Task: estimate the r²SCAN on HSE06 geometries result for the Sc<sub>Si</sub>-V<sub>C</sub> complex in 4H-carborundum (4H polytype, charge -2, spin 1/2, on the hexagonal site of C and the quasi-cubic site of Si, about Cs symmetry, nucleus: Si with 3 C at 1.90 to 1.95 Å, 2.73 Å from the atom with the most spin, mean of 2 alike).
Answer: net spin within the atom's Voronoi cell 0.209 electrons

Q: What does TASK on r²SCAN+rVV10 geometries give for a shorted capacitor of polar (Pca21) Hf0.5Zr0.5O2 (001) between TaC(001) electrodes (8 cation planes thick, ordered alloy, rock-salt TaC strained to fit the film, abrupt single-domain model, polarization counted from cubic fluorite) (remark: the same calculation in HSE06 missed its lab check; the electrode is strained by up to 5.3%)?
A: The electron SBH at the interface on the tail side of the polarization vector is 3.22 eV, the Schottky barrier for electrons Φ<sub>Bn</sub> (P toward the contact) is 1.60 eV, the Schottky barrier for holes Φ<sub>Bp</sub> (P away from the contact) is 2.14 eV and the hole Schottky barrier height with polarization pointing toward the interface is 3.76 eV.

Task: estimate the r2SCAN result for a K<sub>Ga</sub> center in β-gallium sesquioxide in C2/m, #12 (Ga site type: 4 × O at mean 1.84 Å, spin polarization 4 μB at q = +2 and 3 μB at q = +1, metastable minimum used for q = +1) (remark: the same atoms are lower as another defect; the spin is unsure; one charge would lose its carrier to a band; the host also self-traps holes; from an extrapolated curve; such barriers missed their lab check, and real ones can be far lower).
Answer: hole capture barrier E<sub>b</sub> (classical, CCD, initial charge state q = +1) 0.40 eV and Marcus barrier for valence-band hole capture by the +1 charge state 0.40 eV

Task: estimate the HSE06 result for Bi on Mo's site in free-standing monolayer 2H-MoSe2 (remark: may be a broken-symmetry spin state; such sites, shapes and spins missed their lab check).
Answer: total magnetic moment (spin only) in charge state -1 0.0 μ_B

Task: estimate the RPBE//r²SCAN+rVV10 result for originally adsorbate-free amorphous InGaZnO<sub>4</sub> following oxygen-to-chlorine exchange (7.7 O removed per nm², 2 Cl added per O removed) (periodic surface cell, 1.16 nm² in area) (remark: a rebuilt layer, which a real surface needn't reach; one patch of a glass that a learned potential made).
Answer: vacuum-level shift ΔE<sub>vac</sub> from the unmodified surface, with the slab-interior potential as reference 1.85 eV

Q: What does harmonic transition-state theory on RPBE//rev-vdW-DF2 give for *RhH(CO)<sub>4</sub> → *Rh(CO)<sub>4</sub> + *H over Rh(111) (remark: it probably has a faster way to split)?
A: The log10 of the reactive sticking coefficient at 300 °C is 0.0.

Task: estimate the r²SCAN+rVV10 result for a surface O atom (bonded to Si, and to Ga of the adsorbate; 0.3 Å below the adsorbate-free surface's top heavy atom) beside the adsorbed product of the step O-Ga(NMe2)2* + H → O-Ga(NMe2)(NMeCH2)* + H2 (earlier: Ga(NMe2)3 monomer binds at O-H and loses NMe2 as HNMe2) on α-cristobalite SiO2(101) with 4.9 single silanols per nm² (coverage 0.61 per nm²) (remark: the product may have lower forms).
Answer: r(O-Si) 1.59 Å and interatomic distance of the O-Ga bond (substrate to adsorbate) 1.80 Å

Q: What does LAK on r²SCAN geometries give for an O atom (neighbours Ga at 1.80 Å (which has 4 O), Ga at 1.94 Å (5 O), Ga at 1.97 Å (3 O); 2.9 Å from the defect) at an O vacancy with one H 3.0 Å away (charge 0; as H on metal; the missing O was bonded to 2 Ga and 2 Zn; the metals nearest to the vacant site are Ga at 1.9 Å, Zn at 2.1 Å, Ga at 2.1 Å, Zn at 3.2 Å and Ga at 3.2 Å) in amorphous ternary oxide containing gallium and zinc in a mole ratio of 2 to 1 (remark: not checked against measurements; a learned potential made the glass; this form is never the stable one in HSE06)?
A: The isotropic hyperfine interaction constant of the ¹⁷O nucleus is -35.1 MHz, the principal value of A(¹⁷O) with the smallest magnitude is -25.5 MHz, the ¹⁷O hyperfine coupling A<sub>yy</sub> (intermediate-magnitude principal value) is -25.6 MHz and the largest-magnitude ¹⁷O A-tensor principal component is -54.1 MHz.

Q: What does RPBE//rev-vdW-DF2 give for Al(CH<sub>3</sub>)I(ads) → AlI(ads) + CH<sub>3</sub>(ads) on Al/Cu-terminated θ CuAl<sub>2</sub>(101)?
A: The forward barrier E<sub>a</sub>,fwd, referenced to the adsorbed reactant is 0.71 eV.

Q: What does r²SCAN+rVV10 on rescaled r²SCAN geometries give for a F<sub>i</sub> center in cubic palladium (Pd) in Fm-3m, #225 (lowest-energy site, F coordinated by 4 Pd, relative to gas-phase F<sub>2</sub>) (remark: not checked against measurements; run without spin, though r2SCAN would give the crystal moments)?
A: The dissolution energy neglecting zero-point vibrations is 0.99 eV and the impurity solution energy after r2SCAN zero-point correction is 1.01 eV.

Task: estimate the DD-r²SCAN result for an In<sub>Al</sub> center in sapphire (aluminum(III) oxide) (total magnetic moment 1 μB for q = +1 and 0 μB for q = 0) (remark: from an extrapolated curve; such values missed their lab check).
Answer: reorganisation energy λ for q = +1, starting at the q = 0 equilibrium geometry 1.31 eV and Huang–Rhys S of the final charge state +1 after a vertical transition at the geometry of charge state 0 21

Task: estimate the LAK on r²SCAN geometries result for a Zn atom (bonded to 3 O; to 4 O without the defect; 3.76 Å from the defect) at an O vacancy holding two H (charge +2; as one H on metal and a hydroxyl; the missing O was bonded to 4 Zn; nearest metals Zn at 1.7 Å, Zn at 2.0 Å, Zn at 2.2 Å, Zn at 2.6 Å and In at 3.1 Å) in amorphous ternary oxide containing indium and zinc in a mole ratio of 1 to 5 (remark: such values missed their lab check; a learned potential made the glass; includes a lasting rearrangement of the glass).
Answer: ⁶⁷Zn C_Q 50.1 MHz

Q: What does r²SCAN+rVV10 give for the reaction Mg(C5H5)2(g) → MgC5H5* + C5H5* (dissociative adsorption; MgC5H5 goes to the Ga atom and C5H5 to the N atom) at two bonded surface atoms (bare Ga and bare N) on clean GaN(11-20) (1.14 nm² cell)?
A: The ZPE(adsorbed state before reaction) − ZPE(separated reactants) is 0.00 eV.

Task: estimate the r²SCAN on HSE06 geometries result for a Cr<sub>Ti</sub> center in tetragonal strontium titanium trioxide in I4/mcm, #140 (charge 0, spin 1, about C1 symmetry, nucleus: O with 1 Cr at 1.81 Å, 1 Ti at 2.12 Å and 2 Sr at 2.63 to 2.67 Å, 1.81 Å from the atom with the most spin) (remark: some of the distortion may be the host's own; in a test radical the isotropic part was over 25% off the all-electron value).
Answer: isotropic hyperfine parameter a for ¹⁷O 1.28 MHz and ¹⁷O dipolar hyperfine coupling T (A∥ = a<sub>iso</sub> + 2T) -6.74 MHz

Task: estimate the RPBE//rev-vdW-DF2 result for the reaction Sc(Me-amd)3* → Sc(Me-amd)2* + Me-amd* on Al/Sc-terminated Al3Sc(111) precovered with 6.9 H per nm² (2.03 nm² cell, Me-amd: N,N'-dimethylacetamidinate) (remark: the layer rearranges into a higher form than its reference, and a lower one may exist; the search may have missed a lower arrangement of the layer).
Answer: saddle-point energy with respect to the gaseous reactant 1.11 eV

Q: What does PBEsol ΔSCF on r²SCAN geometries give for a Zr atom (bonded to 6 O at 2.04 to 2.25 Å; 3.4 Å from the defect's centre; 3.1 Å into the orthorhombic Hf0.5Zr0.5O2 from the electrode's outer plane that the polarization points towards) at C on O's site (in the electrode's outer plane that the polarization points towards) in a stack of W(001)/o-Hf<sub>0.5</sub>Zr<sub>0.5</sub>O<sub>2</sub>/W(001) heterostructure with excess O at an areal density of 6.0 nm⁻² (remark: atoms' shifts narrowly missed their lab check; one small model of the interface; the stack has a lower, rebuilt form; atoms move off their sites; without the defect, a final state screened by an electron from the metal, up to 1 eV under the poorly screened one; a final state screened by an electron from the metal, up to 1 eV under the poorly screened one)?
A: The Zr 3d binding energy shift with respect to the same atom without the defect is 0.10 eV, the ΔE<sub>B</sub>^initial(Zr 3d) vs. the same atom without the defect is 0.41 eV and the screening part of the defect-induced Zr 3d core-level shift (same atom, with vs. without the defect) is -0.31 eV.